Computed values

| formula | symmetry | case | theory | remark | isotropic ²⁹Si hyperfine coupling a [MHz] | axial ²⁹Si hyperfine coupling b (A∥ = a + 2b) [MHz] |
|---|---|---|---|---|---|---|
| diamond cubic Si | Fd-3m | Sb on Si's site next to a vacancy of Si, charge 0, spin 1/2, about Cs symmetry, nucleus: Si with 4 Si at 2.36 Å, 5.92 Å from the atom with the most spin | DFT-HSE06 | the ground state is unsure; the isotropic part lacks core polarization | -11.4 | -2.04 |